r2SCAN+rVV10 shifted to the HSE06 gap run on triclinic C11H5N3O4 [No. 2] finished: n(0) = 1.97, high-frequency dielectric constant = 3.88, n(589 nm) = 2.24, birefringence Δn at long wavelengths = 0.746, birefringence at 589 nm = 1.177, energy at which direct absorption first reaches 1 per micrometre = 2.41 eV
DFT (r2SCAN) run on tetragonal TaNb6W [No. 123] finished: Bader volume averaged over Ta sites = 19.4 Å3, Bader volume averaged over Nb sites = 16.8 Å3, Bader volume averaged over W sites = 21.4 Å3
DFT (r2SCAN) run on Ag2PdCl6 [Pnnm] finished: computed E_gap = 0.65 eV
DFT (r2SCAN) run on tetragonal SmIr4B4 [No. 86] finished: electric field gradient (EFG) Vzz at boron nuclei = 1.36 ×10²¹ V/m², electric field gradient asymmetry η at the boron nucleus = 0.67, absolute value of eQV_zz/h at the boron nucleus = 1.34 MHz, maximum boron nuclear quadrupole resonance (NQR) frequency = 0.717 MHz